SiH2(NHtBu)2 adsorbed on bare α-quartz SiO2(0001), closed by siloxane bridges, intact molecule, surface coverage 0.70 nm^-2 by r2SCAN+rVV10 (remark: not checked against measurements) → adsorption energy (negative if bound) -0.57 eV